DFT results

DFT (LDA) run on GeSiO3 (P2/c) finished: conduction-band effective mass = 1.51 m₀
DFT (r2SCAN) run on Rb2CaMgAs2 (P-4m2) finished: conduction-band effective mass = 0.19 m₀
WC run on RbBiSTe (R3m) finished: conduction-band effective mass = 0.16 m₀
DFT (PBEsol) run on Ba2CN2H2 (P-3m1) finished: conduction-band effective mass = 0.91 m₀
r2SCAN+D3(BJ) run on CBr3F3Ge (C2/m), on the lattice of CCl3F3Ge finished: conduction-band effective mass = 1.41 m₀
DFT (r2SCAN) run on Al4GaNP4 (Imm2), under uniaxial strain of +2% in the [001] direction finished: conduction-band effective mass = 0.24 m₀
rev-vdW-DF2 run on Sc2CF2 (R-3m), [11-20]–[0001] shear strain: +2.25% (remark: doubtful) finished: conduction-band effective mass = 0.66 m₀
PBEsol+D3 run on C28Cl14O6 (P21/c) finished: conduction-band effective mass = 5.80 m₀
DFT (r2SCAN) run on coesite (SiO2) (C2/c) finished: conduction-band effective mass = 0.47 m₀ [experimental value: SiO2 (amorphous): electron mass 0.5 m_e (film, tunnelling effective mass, thermally grown thin oxide, Fowler-Nordheim tunnelling)]
DFT (LDA) run on CH4N2Se (Pmc21), [100]–[001] shear strain: +5.4% finished: conduction-band effective mass = 1.62 m₀
r2SCAN+D3(BJ) run on As4S2TeSeCl4 (Cm) finished: conduction-band effective mass = 0.56 m₀
r2SCAN+D3(BJ) run on C8O4Se2 (Pca21), constrained to the C8O4S2 lattice finished: conduction-band effective mass = 2.58 m₀